## NiCu2V (space group No. 119)
TM results
remark: doubtful: it includes the strain energy of another functional's geometry
energy of mixing from VNi3 and VCu3 in the I4/mmm structure: 23.59 meV/atom